{"compound": "Zn4Pt4Sr3", "space_group": "No. 121", "method": "PBEsol", "cell length a [Å]": 7.742, "cell parameter along the c axis [Å]": 7.742}